DFT results

Co1 La1 Si3 (space group I4mm), (101) surface, terminated by La over Si and, on the other side, terminated by Si over Si and Co
functional: r2SCAN meta-GGA
mean surface excess energy per unit area: 1.48 J/m^2
directionally averaged mean tensile surface stress f: 1.9 N/m

alpha-Ta$_{2}$C, single tin impurity atom
functional: r2SCAN meta-GGA
remark: it replaces Ta; with a chemical potential of -0.64 eV for the replaced atom
ΔH$_{sol}$ (elemental solute reference): 2.93 eV

Ga7 Se10 (space group R32), Vac$_{Se}$ center, Wyckoff 9d, x = 0.59, y = 0, z = 0
functional: r2SCAN+rVV10 with HSE06 band edges
remark: further charges may be stable
(0/−1) defect level above the top of the valence band: 1.45 eV
(0/−1) defect level below the bottom of the conduction band: 1.11 eV
(−1/−2) defect level above the top of the valence band: 1.84 eV
(−1/−2) defect level below the bottom of the conduction band: 0.71 eV

parawollastonite (CaSiO$_{3}$) (space group P2$_{1}$/c), Li$_{Ca}$ center, 4e Wyckoff site, (x, y, z) = (0.03, 0.12, 0.25)
functional: r2SCAN with HSE06 band edges
remark: further charges may be stable
ZPL energy for electron capture by the 0 charge state: 4.74 eV
lattice relaxation energy for electron capture by the 0 charge state: 1.40 eV
mean phonon energy E$_{ph}$ for capture of an electron by the 0 charge state: 69 meV
lower limit on the Huang–Rhys factor for electron capture by a center of charge 0: 20.1
classical barrier for electron capture by multiphonon emission at a center of charge 0: 1.99 eV
PL band maximum ħω_max for radiative capture of a CBM electron in charge state 0: 3.34 eV

double perovskite La$_{2}$ZnPtO$_{6}$, Al$_{Zn}$ center
functional: HSE06 hybrid DFT
(+1/0) defect level above the top of the valence band: 2.45 eV
(+1/0) defect level below the bottom of the conduction band: 0.90 eV
(0/−1) defect level above the top of the valence band: 2.59 eV
(0/−1) defect level below the bottom of the conduction band: 0.75 eV

Mo1 O4 Y1 (space group C2/c), (010) surface, terminated by 2 O over Y, from the bulk band edges
functional: r2SCAN+U
ionization potential (IP): 5.8 eV

KSi (space group P-43n), K and Si on each other's sites, charge: 0
functional: r2SCAN meta-GGA
remark: ends as another defect, in which an exchanged atom lies far from the site that it was given
defect formation energy E$_{form}$ of a closely spaced antisite pair: 1.97 eV

double perovskite Sr$_{2}$AlNbO$_{6}$, W$_{Nb}$ center
functional: r2SCAN with HSE06 band edges
remark: further charges may be stable
unpaired-spin count for q = +1: 0.00
unpaired-spin count for q = 0: 1
unpaired-spin count for q = -1: 2

BiIn2GaS6 (space group P21/m), Sn on In's site, site 2e at 0.45 0.25 0.36
functional: HSE06 hybrid DFT
remark: further charges may be stable
(+1/−1) defect level above the top of the valence band: 2.07 eV
(+1/−1) defect level below the bottom of the conduction band: 0.65 eV

beta-SnB$_{4}$O$_{7}$, Cl$_{O}$ center, site 2a: 0 0.77 0.34
functional: r2SCAN with HSE06 band edges
remark: further charges may be stable
spectral width of the emission at T = 300 K (h⁺ capture, initial q = 0): 0.78 eV

famatinite (Cu$_{3}$SbS$_{4}$), single selenium impurity atom
functional: r2SCAN meta-GGA
remark: it replaces S; with a chemical potential of 0.0 eV for the replaced atom
ΔH$_{sol}$ (elemental solute reference): 0.20 eV

Cu2 In2 S1 Se3 (space group C2), (110) surface, terminated by Cu over Se, from the bulk band edges
functional: r2SCAN meta-GGA
ionization potential (IP): 5.1 eV

Ge1 Sc2 Te4 (space group C2/m), Sc$_{i}$ center
functional: HSE06 hybrid DFT
(+3/+2) defect level above the top of the valence band: 0.63 eV
(+3/+2) defect level below the bottom of the conduction band: 0.17 eV

Hg3 Mg1 Te4 (space group P$\bar{4}$3m)
functional: r2SCAN+rVV10
theoretical minimum direct energy gap: 0.37 eV
theoretical electronic band gap E$_{g}$ with SOC included: 0.13 eV

Co2 In1 Pr1 (space group Pmma), (100) surface, terminated by Co over PrCoIn
functional: r2SCAN meta-GGA
workfunction: 3.9 eV

Cd1 Mg4 S5 (space group I$\bar{4}$m2), Li$_{Mg}$ center, 4e Wyckoff site, (x, y, z) = (0, 0, 0.4)
functional: r2SCAN with HSE06 band edges
PL FWHM (300 K, electron capture, initial charge 0): 0.53 eV